Relaxed structures from a DFT study of In on Hf's site near the interface of amorphous HfO2 on amorphous In3GaZn2O8

They can include metastable forms and reference structures, such as a clean host or a free molecule. Learned potentials proposed many of the starting structures, and made any amorphous part.

A periodic cell (Ga10Hf39In31O160Zn20, charge +1), relaxed in r2SCAN:
260
Lattice="11 0 0 0 11 0 0 0 26.6804" pbc="T T T"
O 5.16 3.241 0.016
O 4.301 5.738 0.338
In 1.766 9.133 0.256
O 5.053 10.906 0.504
O 10.286 5.078 0.644
O 3.525 8.222 0.737
Ga 0.874 4.159 0.828
O 0.548 7.497 1.018
Zn 4.926 1.708 1.141
In 9.213 2.1 1.113
O 7.037 5.39 1.37
Zn 6.944 7.451 1.43
O 7.405 9.6 1.489
O 8.945 7.348 1.576
O 0.377 2.632 1.783
In 9.559 9.443 1.778
O 0.635 10.091 1.792
Zn 5.713 4.092 1.86
In 1.646 0.944 2.026
In 4.795 9.47 2
O 1.914 5.037 2.075
In 3.681 6.479 2.14
Zn 7.148 0.354 2.313
In 8.863 5.298 2.343
O 3.403 2.088 2.414
O 6.442 2.249 2.374
O 9.183 0.443 2.485
Ga 0.814 6.497 2.532
O 5.394 7.59 2.765
O 9.024 3.256 2.891
O 3.008 10.397 2.885
O 4.664 4.929 3.325
O 2.179 7.391 3.346
Zn 3.113 3.734 3.402
O 5.684 10.695 3.542
O 10.518 5.888 3.639
In 1.468 9.268 3.744
Zn 4.101 0.789 3.83
O 10.24 9.116 3.883
Zn 7.478 2.475 3.98
In 10.962 3.438 4.002
O 0.653 1.276 4.17
O 7.938 5.663 4.276
In 9.854 0.178 4.519
In 5.796 6.52 4.626
In 9.211 7.407 4.688
O 1.852 3.921 4.814
O 7.254 8.122 4.823
O 7.9 0.703 4.936
In 6.587 9.942 5.338
O 3.445 1.355 5.485
O 7.04 3.115 5.734
O 9.807 3.678 5.675
O 3.842 6.88 5.652
O 1.829 9.28 5.772
Ga 8.098 4.656 5.883
In 1.497 1.199 6.217
In 2.603 5.261 6.257
O 4.696 9.721 6.312
O 6.316 5.523 6.367
O 10.643 0.073 6.482
Ga 3.347 8.438 6.512
O 9.886 7.946 6.558
Ga 4.211 0.418 6.908
Zn 5.49 3.601 6.912
In 7.597 1.418 6.997
Zn 0.303 9.187 6.984
O 7.445 10.34 7.208
O 5.53 1.565 7.408
O 3.811 4.232 7.532
O 8.81 5.321 7.477
O 0.995 5.556 7.473
In 10.573 3.995 7.698
O 2.684 0.308 7.891
O 0.84 2.272 7.921
Ga 9.138 7.062 7.955
O 9.069 2.329 8.084
Zn 6.346 6.074 8.182
O 2.838 8.088 8.251
In 10.304 0.59 8.565
O 6.325 4.086 8.81
O 7.527 7.561 8.752
O 0.477 9.774 8.847
Zn 1.467 6.736 8.984
In 7.013 9.672 9.104
O 10.412 7.029 9.291
Zn 5.4 1.3 9.43
Zn 2.125 1.935 9.354
In 2.626 9.792 9.516
In 4.309 4.461 9.594
O 4.95 10.369 9.591
O 7.274 1.198 9.683
O 9.044 10.033 9.729
In 8.011 3.366 9.76
O 10.045 4.243 9.809
O 5.27 6.432 9.833
O 3.978 2.438 9.885
O 2.641 5.659 10.242
Ga 10.504 8.807 10.259
O 10.427 1.204 10.521
O 2.308 0.45 10.734
O 1.341 8.046 10.692
Ga 9.802 5.912 10.79
In 7.011 7.065 11.012
In 3.762 7.2 11.118
In 8.518 0.566 11.245
O 1.654 2.962 11.191
O 8.007 5.259 11.17
O 6.637 9.095 11.171
O 9.165 7.666 11.337
In 10.605 3.032 11.599
O 3.538 9.157 11.62
Ga 5.141 10.129 11.572
Zn 0.764 0.388 11.848
O 8.489 2.689 11.767
In 3.56 1.917 11.931
O 4.067 4.083 12.072
In 2.033 4.791 12.113
O 10.809 9.695 12.077
O 5.437 0.891 12.223
O 10.873 5.242 12.184
O 5.401 6.765 12.545
In 1.36 8.361 12.785
Zn 8.063 4.215 12.907
O 8.074 10.701 13.041
In 9.143 8.801 13.11
O 10.826 1.511 13.158
O 2.593 6.598 13.188
Ga 4.995 5.1 13.258
O 2.616 0.995 13.572
O 5.22 9.859 13.683
O 6.406 4.088 13.793
O 10.727 7.512 13.877
O 1.241 3.934 13.966
Zn 5.884 8.05 13.985
O 7.734 7.695 14.066
Hf 6.376 0.423 14.219
Zn 3.391 10.37 14.339
O 9.21 4.604 14.415
Hf 10.99 5.599 14.383
Zn 9.791 0.72 14.677
Hf 1.195 2.035 14.694
O 2.252 8.772 14.687
O 4.327 5.293 14.996
O 5.21 1.928 15.093
Hf 3.158 6.99 15.344
O 8.097 0.424 15.402
O 0.497 10.949 15.386
Zn 8.303 6.705 15.558
O 10.44 2.426 15.666
O 4.917 7.975 15.674
Hf 5.831 3.893 15.766
O 1.506 5.924 15.841
O 2.474 2.369 16.236
O 5.875 10.767 16.186
O 10.017 5.954 16.266
O 3.132 10.72 16.296
O 7.498 2.8 16.377
Hf 9.268 3.864 16.43
O 6.966 5.447 16.377
Hf 1.378 9.745 16.667
Hf 4.36 1.203 16.85
O 7.669 7.944 17.042
Hf 5.844 8.936 17.194
Hf 7.818 0.916 17.322
O 4.668 3.404 17.344
O 2.546 7.83 17.303
O 10.828 8.29 17.375
O 0.162 4.106 17.597
Hf 0.66 6.415 17.659
O 9.515 10.685 17.667
Hf 2.046 3.312 17.918
O 8.639 4.639 18.221
O 5.973 1.28 18.324
O 9.266 2.077 18.255
Hf 7.096 6.019 18.341
Hf 9.067 8.808 18.331
O 5.328 7.388 18.421
O 4.521 9.9 18.526
O 7.256 10.027 18.519
O 1.317 10.663 18.489
O 3.39 1.876 18.689
O 2.211 5.183 18.726
O 0.931 2.135 19.146
Hf 10.514 0.563 19.239
O 5.987 4.822 19.34
Hf 3.607 8.142 19.311
Hf 5.263 3.002 19.433
Hf 10.065 3.673 19.435
O 10.698 5.857 19.51
O 8.371 7.184 19.478
O 1.488 7.715 19.716
O 10.027 9.484 20.016
Hf 5.937 10.709 20.027
Hf 2.534 0.67 20.105
O 6.829 2.454 20.536
Hf 1.536 5.777 20.628
O 4.551 1.036 20.743
O 9.861 1.935 20.71
O 8.748 4.501 20.741
O 3.626 6.615 20.666
O 2.763 9.688 20.713
O 5.157 9.059 20.93
O 0.674 0.176 21.023
O 4.292 3.675 21.135
O 0.512 3.983 21.06
Hf 9.303 6.36 21.144
Hf 0.749 9.059 21.157
O 7.38 10.734 21.37
O 2.346 1.902 21.768
O 0.122 6.985 21.873
Hf 7.505 3.51 22.007
O 8.023 7.672 22.039
Hf 0.357 2.16 22.081
Hf 4.391 5.474 22.186
O 6.388 5.219 22.335
O 2.267 5.606 22.523
Hf 4.232 2.145 22.643
Hf 3.958 9.103 22.565
Hf 8.225 9.569 22.625
O 2.002 8.546 22.801
O 10.256 9.376 22.809
O 4.2 0.011 23.12
O 8.769 5.444 23.058
O 8.902 2.598 23.237
O 6.246 2.398 23.348
O 4.891 7.335 23.267
O 4.056 4.037 23.626
O 0.694 0.596 23.749
Hf 7.184 6.662 23.714
Hf 1.385 6.852 23.799
O 0.567 3.187 23.855
O 7.247 8.736 24.196
O 8.696 10.923 24.259
In 9.804 4.236 24.424
O 3.372 1.863 24.641
Hf 10.571 10.178 24.612
Hf 7.661 1.708 24.703
O 3.792 9.132 24.834
O 6.189 0.214 24.921
O 10.927 5.965 24.855
O 5.753 5.716 25.004
O 2.837 6.262 25.028
Hf 4.191 0.04 25.242
Hf 1.378 1.822 25.208
O 0.627 8.496 25.23
O 8.308 6.46 25.465
Hf 3.863 4.303 25.599
Hf 4.521 7.336 25.605
O 8.249 3.453 25.728
O 10.288 1.98 25.919
Hf 7.307 9.877 26.05
O 2.026 3.56 26.236
Zn 7.103 4.936 26.18
O 9.354 9.174 26.215
O 10.92 0.682 26.287
Hf 10.027 7.077 26.33
O 2.371 0.192 26.409
O 6.094 8.255 26.502
O 7.888 0.887 26.674

A periodic cell (Ga10Hf39In31O160Zn20, charge +1), relaxed in r2SCAN:
260
Lattice="11 0 0 0 11 0 0 0 26.6804" pbc="T T T"
In 1.683 9.3 0.29
O 4.241 5.688 0.426
O 5.085 10.928 0.526
Ga 0.953 4.043 0.8
O 3.432 8.266 0.806
In 9.515 1.906 0.898
O 10.611 5.388 0.906
Zn 5.056 1.839 1.062
O 0.365 7.819 1.097
O 8.838 7.292 1.448
Zn 6.875 7.384 1.435
O 6.956 5.293 1.452
O 7.365 9.566 1.514
In 9.588 9.395 1.761
O 0.695 10.216 1.947
O 0.604 2.654 2.021
In 1.822 0.969 2.148
O 1.964 5.035 2.072
In 4.829 9.511 2.057
In 3.636 6.459 2.244
Zn 7.217 0.37 2.28
In 8.872 5.258 2.296
O 9.222 0.416 2.446
O 3.582 2.136 2.426
Ga 0.697 6.442 2.364
O 6.418 2.245 2.478
Zn 5.923 4.095 2.505
O 9.114 3.203 2.738
O 5.36 7.593 2.787
O 3.113 10.408 3.011
O 2.046 7.336 3.299
Zn 3.034 3.745 3.364
O 4.606 4.979 3.551
O 10.473 5.916 3.638
O 5.79 10.712 3.577
In 1.503 9.237 3.748
Zn 4.266 0.875 3.86
Zn 7.737 2.419 3.949
O 10.215 9.07 3.864
In 10.979 3.413 3.986
O 7.881 5.619 4.231
O 0.707 1.234 4.255
In 9.937 0.117 4.497
In 5.779 6.569 4.697
In 9.229 7.357 4.691
O 8.006 0.687 4.939
O 1.848 3.892 4.851
O 7.273 8.091 4.892
In 6.643 9.939 5.358
O 3.499 1.369 5.502
O 9.779 3.638 5.641
O 7.036 3.093 5.658
O 3.829 6.915 5.68
Ga 8.079 4.644 5.849
O 1.84 9.276 5.794
In 1.533 1.2 6.236
In 2.61 5.258 6.235
O 6.317 5.495 6.386
O 4.739 9.716 6.353
O 10.654 0.063 6.515
O 9.89 7.954 6.558
Ga 3.357 8.464 6.555
Ga 4.252 0.425 6.912
In 7.636 1.444 6.947
Zn 5.492 3.588 6.88
Zn 0.301 9.194 6.991
O 7.478 10.37 7.224
O 5.574 1.574 7.422
O 8.824 5.328 7.431
O 3.82 4.231 7.52
O 1.003 5.545 7.468
In 10.567 3.99 7.673
O 2.722 0.324 7.903
O 0.842 2.273 7.936
Ga 9.142 7.063 7.944
O 9.067 2.336 8.098
Zn 6.378 6.06 8.188
O 2.865 8.096 8.306
In 10.307 0.591 8.57
O 6.335 4.078 8.816
O 7.538 7.568 8.761
O 0.494 9.772 8.87
Zn 1.456 6.73 8.967
In 7.032 9.694 9.111
O 10.413 7.029 9.286
Zn 5.421 1.325 9.429
Zn 2.128 1.96 9.364
In 2.63 9.83 9.518
In 4.314 4.464 9.57
O 4.973 10.389 9.603
O 7.284 1.2 9.741
In 8.01 3.354 9.776
O 10.038 4.252 9.805
O 5.279 6.435 9.814
O 9.056 10.04 9.752
O 3.985 2.445 9.899
O 2.642 5.655 10.234
Ga 10.508 8.804 10.264
O 10.431 1.209 10.532
O 1.329 8.018 10.721
O 2.306 0.472 10.755
Ga 9.798 5.917 10.784
In 7.009 7.078 11.012
In 3.746 7.239 11.024
O 1.651 2.98 11.196
O 8.003 5.272 11.178
O 6.662 9.117 11.195
In 8.536 0.566 11.278
O 9.175 7.672 11.336
In 10.606 3.044 11.59
O 3.538 9.173 11.6
Ga 5.148 10.146 11.567
O 8.499 2.702 11.796
Zn 0.757 0.395 11.864
In 3.553 1.933 11.944
O 4.046 4.084 12.093
In 2.025 4.812 12.112
O 10.8 9.703 12.098
O 10.855 5.249 12.197
O 5.433 0.908 12.255
O 5.35 6.784 12.507
In 1.333 8.351 12.794
Zn 8.081 4.242 12.919
In 9.132 8.79 13.114
O 8.11 10.737 13.112
O 10.81 1.529 13.174
Ga 4.983 5.125 13.24
O 2.55 6.596 13.234
O 2.6 1.017 13.595
O 5.211 9.864 13.657
O 6.408 4.136 13.782
O 10.704 7.506 13.908
Zn 5.865 8.052 13.941
O 1.217 3.936 13.962
O 7.707 7.649 14.006
Hf 6.36 0.426 14.222
Zn 3.383 10.374 14.321
Hf 10.964 5.585 14.397
O 9.171 4.64 14.473
Zn 9.722 0.774 14.66
Hf 1.165 2.051 14.71
O 2.216 8.805 14.685
O 4.32 5.299 14.992
O 5.221 1.967 15.088
Hf 3.124 6.986 15.31
O 0.417 10.995 15.426
O 8.068 0.435 15.496
Zn 8.287 6.696 15.534
O 4.878 7.977 15.619
O 10.416 2.497 15.69
Hf 5.824 3.913 15.737
O 1.492 5.899 15.85
O 5.764 10.756 16.122
O 2.477 2.458 16.229
O 10.002 5.972 16.319
O 3.077 10.781 16.277
O 7.491 2.841 16.431
O 6.964 5.446 16.392
Hf 9.262 3.911 16.538
Hf 1.346 9.77 16.645
Hf 4.325 1.238 16.812
O 7.651 8.011 16.935
Hf 5.806 8.951 17.127
O 2.488 7.861 17.269
O 10.781 8.357 17.34
Hf 7.813 0.993 17.382
O 4.713 3.472 17.377
Hf 0.678 6.494 17.641
O 0.131 4.147 17.69
Hf 2.045 3.4 17.913
O 9.473 10.738 17.896
O 5.944 1.269 18.279
O 9.296 2.211 18.259
Hf 6.912 6.001 18.347
O 5.255 7.373 18.334
Hf 8.998 8.807 18.287
O 8.555 4.696 18.38
O 7.194 10.022 18.439
O 4.481 9.895 18.506
O 1.281 10.7 18.47
O 3.387 1.908 18.658
O 2.221 5.265 18.686
O 0.974 2.184 19.136
Hf 10.555 0.79 19.212
Hf 3.58 8.146 19.307
Hf 5.267 2.969 19.417
O 8.083 7.259 19.392
O 5.92 4.856 19.523
O 10.694 5.957 19.456
Hf 10.022 3.842 19.559
O 1.519 7.754 19.716
Hf 2.535 0.647 20.034
Hf 5.917 10.645 19.988
O 9.941 8.797 20.155
O 6.959 2.494 20.384
Hf 1.56 5.823 20.635
O 3.647 6.575 20.604
O 4.593 1.028 20.687
O 2.755 9.719 20.736
O 9.85 2.096 20.776
O 0.542 0.137 20.931
Hf 9.36 6.768 20.877
O 5.137 9.018 20.902
O 0.628 4.019 20.989
O 4.289 3.597 21.122
O 8.908 4.803 21.119
Hf 0.726 9.061 21.22
O 7.489 10.63 21.198
O 2.344 1.818 21.692
Hf 7.503 3.502 21.94
O 0.169 6.959 21.896
Hf 0.424 2.186 22.118
Hf 4.405 5.383 22.092
O 8.101 7.556 22.233
O 6.485 5.218 22.469
O 2.348 5.642 22.506
Hf 3.932 9.12 22.562
Hf 8.235 9.591 22.626
Hf 4.205 2.086 22.663
O 1.996 8.557 22.81
O 10.242 9.4 22.803
O 4.838 7.305 23.148
O 4.238 10.985 23.101
O 6.234 2.34 23.182
O 8.8 2.859 23.372
O 4.085 4.019 23.592
O 0.644 0.645 23.723
Hf 6.761 6.89 23.697
O 0.613 3.199 23.818
Hf 1.373 6.853 23.804
O 6.987 8.924 24.079
O 8.633 0.021 24.161
O 3.28 1.782 24.547
Hf 7.515 1.726 24.745
Hf 10.5 10.254 24.7
In 9.877 4.092 24.751
O 10.892 5.958 24.799
O 3.771 9.121 24.848
O 6.105 0.273 24.959
O 2.824 6.252 25.023
O 5.717 5.797 25.111
O 8.364 6.983 25.052
O 0.598 8.501 25.237
Hf 4.133 0.051 25.271
Hf 1.268 1.818 25.309
Hf 3.92 4.297 25.577
O 8.495 5.633 25.613
Hf 4.366 7.353 25.826
O 8.21 3.206 25.956
Hf 7.228 9.897 26.096
O 10.874 0.521 26.214
O 9.258 9.201 26.191
O 10.809 3.028 26.294
O 5.355 3.089 26.293
O 2.294 3.447 26.338
Zn 6.814 4.563 26.331
Hf 10.048 7.112 26.33
O 2.423 0.285 26.515
O 6.068 8.214 26.488
O 7.914 0.781 26.675

A periodic cell (Ga10Hf39In31O160Zn20, charge +1), relaxed in r2SCAN:
260
Lattice="11 0 0 0 11 0 0 0 26.6804" pbc="T T T"
In 1.719 9.208 0.237
O 4.273 5.605 0.426
O 4.91 10.987 0.537
Ga 0.904 4.048 0.789
O 3.524 8.236 0.76
In 9.482 1.968 0.861
O 10.449 5.31 0.874
O 0.571 7.59 0.975
Zn 4.952 1.872 1.068
Zn 6.896 7.498 1.341
O 7.215 9.552 1.302
O 8.91 7.397 1.439
O 6.993 5.45 1.453
In 9.505 9.41 1.879
O 0.635 10.105 1.874
In 1.776 0.916 1.973
O 0.537 2.602 1.968
In 4.806 9.536 2.043
Zn 7.131 0.422 2.051
O 1.91 5.033 2.057
In 3.643 6.477 2.189
O 9.123 0.421 2.425
O 3.496 2.145 2.389
O 6.365 2.339 2.4
Zn 5.905 4.192 2.378
In 8.871 5.279 2.351
Ga 0.743 6.455 2.438
O 5.368 7.618 2.747
O 9.08 3.208 2.78
O 3.054 10.424 2.959
Zn 3.02 3.76 3.344
O 2.096 7.372 3.316
O 4.594 5 3.502
O 5.776 10.787 3.498
O 10.457 6.002 3.643
In 1.474 9.268 3.746
Zn 4.187 0.883 3.823
Zn 7.632 2.411 3.916
O 10.197 9.113 3.92
In 10.963 3.331 3.98
O 0.664 1.207 4.247
O 7.881 5.654 4.251
In 9.873 0.158 4.521
In 5.768 6.599 4.668
In 9.201 7.388 4.731
O 1.819 3.923 4.812
O 7.254 8.153 4.818
O 7.952 0.723 4.95
In 6.604 9.992 5.306
O 3.459 1.371 5.481
O 9.79 3.666 5.64
O 7.021 3.114 5.658
O 3.819 6.928 5.668
Ga 8.08 4.648 5.849
O 1.813 9.307 5.788
In 1.505 1.159 6.237
In 2.59 5.271 6.217
O 4.706 9.741 6.291
O 6.314 5.538 6.368
O 10.614 0.063 6.526
Ga 3.336 8.48 6.533
O 9.869 7.965 6.588
Ga 4.232 0.441 6.894
Zn 5.482 3.619 6.865
In 7.604 1.459 6.973
Zn 0.287 9.2 7.006
O 7.423 10.378 7.202
O 5.539 1.599 7.409
O 8.815 5.326 7.438
O 3.811 4.259 7.503
O 0.998 5.557 7.468
In 10.569 3.996 7.671
O 2.711 0.319 7.896
O 0.834 2.269 7.929
Ga 9.134 7.054 7.967
O 9.061 2.353 8.09
Zn 6.346 6.08 8.178
O 2.842 8.112 8.279
In 10.292 0.603 8.577
O 6.323 4.098 8.802
O 7.526 7.568 8.763
O 0.485 9.786 8.879
Zn 1.459 6.74 8.973
In 7.015 9.691 9.094
O 10.411 7.034 9.298
Zn 5.4 1.333 9.419
Zn 2.116 1.961 9.363
In 2.626 9.827 9.524
In 4.299 4.478 9.558
O 4.957 10.4 9.591
O 7.271 1.227 9.706
O 9.039 10.047 9.739
In 8.004 3.383 9.767
O 10.04 4.261 9.806
O 5.263 6.444 9.821
O 3.971 2.462 9.89
O 2.635 5.666 10.241
Ga 10.503 8.815 10.272
O 10.418 1.211 10.539
O 1.324 8.03 10.726
O 2.3 0.477 10.757
Ga 9.802 5.926 10.796
In 7.005 7.081 11.004
In 3.749 7.228 11.077
O 1.645 2.987 11.196
O 8.005 5.28 11.177
O 6.635 9.111 11.169
In 8.505 0.582 11.256
O 9.169 7.683 11.344
In 10.6 3.049 11.59
O 3.533 9.178 11.6
Ga 5.139 10.151 11.56
O 8.489 2.712 11.786
Zn 0.751 0.407 11.869
In 3.553 1.943 11.939
O 4.045 4.094 12.101
In 2.022 4.815 12.119
O 10.804 9.711 12.106
O 5.431 0.912 12.231
O 10.853 5.252 12.208
O 5.374 6.783 12.526
In 1.338 8.357 12.805
Zn 8.089 4.246 12.922
In 9.132 8.811 13.118
O 8.063 10.716 13.055
O 10.824 1.551 13.183
O 2.576 6.609 13.226
Ga 4.99 5.122 13.255
O 2.622 1.042 13.605
O 5.204 9.874 13.665
O 6.419 4.133 13.783
O 10.707 7.511 13.914
O 1.234 3.959 13.974
Zn 5.867 8.067 13.954
O 7.715 7.699 14.055
Hf 6.368 0.434 14.205
Zn 3.389 10.393 14.339
Hf 10.969 5.592 14.414
O 9.168 4.663 14.483
Zn 9.765 0.807 14.692
Hf 1.191 2.07 14.72
O 2.233 8.804 14.7
O 4.348 5.312 15.013
O 5.232 1.971 15.083
Hf 3.143 6.987 15.335
O 0.477 0.024 15.411
O 8.083 0.461 15.421
Zn 8.304 6.697 15.535
O 4.896 7.988 15.643
O 10.428 2.526 15.702
Hf 5.86 3.913 15.751
O 1.493 5.915 15.864
O 5.828 10.777 16.15
O 2.467 2.461 16.267
O 10.01 5.961 16.347
O 3.117 10.781 16.297
O 7.514 2.823 16.432
O 7.033 5.42 16.425
Hf 9.252 3.922 16.551
Hf 1.372 9.772 16.635
Hf 4.361 1.262 16.829
O 7.651 7.951 17.004
Hf 5.824 8.956 17.153
Hf 7.814 0.949 17.344
O 2.541 7.838 17.291
O 10.829 8.33 17.317
O 4.771 3.424 17.362
O 0.08 4.096 17.739
Hf 0.685 6.476 17.671
O 9.522 10.72 17.681
Hf 1.964 3.32 17.973
O 5.96 1.259 18.306
O 9.246 2.087 18.35
Hf 9.059 8.844 18.258
O 8.57 4.659 18.434
Hf 7.005 6.057 18.362
O 5.305 7.381 18.376
O 7.243 10.033 18.44
O 4.509 9.876 18.534
O 1.318 10.636 18.477
O 3.395 1.924 18.683
O 2.211 5.204 18.699
O 0.898 2.056 19.14
Hf 10.497 0.562 19.28
Hf 3.588 8.121 19.307
Hf 5.308 2.99 19.421
O 5.966 4.872 19.445
O 10.671 5.931 19.49
O 8.225 7.303 19.497
Hf 9.989 3.689 19.575
O 1.499 7.707 19.684
Hf 2.564 0.604 20.012
O 10.055 9.369 19.968
Hf 5.946 10.649 20.009
O 6.97 2.507 20.422
Hf 1.548 5.792 20.623
O 3.649 6.579 20.649
O 4.605 1.002 20.708
O 2.8 9.651 20.711
O 9.856 1.961 20.837
O 0.617 3.976 20.935
O 0.702 0.148 20.983
Hf 9.332 6.535 20.981
O 5.203 9.012 20.957
O 4.439 3.64 21.173
O 8.915 4.64 21.224
Hf 0.758 9.07 21.185
O 7.528 10.647 21.186
O 2.385 1.911 21.59
O 0.135 6.977 21.865
Hf 7.337 3.504 22.041
Hf 0.465 2.143 22.053
Hf 4.399 5.433 22.184
O 8.262 7.474 22.413
O 6.478 5.31 22.505
O 2.292 5.625 22.504
Hf 4.135 2.068 22.649
Hf 3.988 9.079 22.592
Hf 8.242 9.573 22.603
O 10.286 9.442 22.712
O 2.029 8.522 22.795
O 4.139 10.97 23.117
O 6.077 2.349 23.222
O 4.796 7.254 23.333
O 8.47 2.939 23.628
O 3.954 4.016 23.586
O 0.715 0.639 23.673
O 0.418 3.173 23.76
Hf 1.37 6.849 23.791
Hf 6.888 6.874 23.899
O 6.802 8.945 23.873
O 8.588 10.818 24.226
O 3.217 1.804 24.553
Hf 10.54 10.296 24.59
In 9.709 4.169 24.768
O 10.908 5.91 24.803
O 3.706 9.114 24.901
O 6.026 0.267 24.953
Hf 7.098 2.037 25.052
O 5.615 5.612 25.071
O 8.348 6.039 25.142
O 2.771 6.207 25.052
O 0.561 8.501 25.22
Hf 4.037 0.06 25.277
Hf 1.177 1.911 25.252
O 8.886 8.497 25.537
Hf 3.947 4.22 25.561
Hf 4.36 7.291 25.728
Hf 7.251 9.916 25.85
O 10.777 0.664 26.114
O 5.418 2.873 26.092
O 6.23 8.009 26.128
O 10.771 3.127 26.243
O 8.162 3.394 26.202
Zn 7.014 4.958 26.279
Hf 10.137 7.003 26.331
O 2.287 3.428 26.372
O 9.452 9.599 26.356
O 2.302 0.259 26.503
O 7.784 0.864 26.676
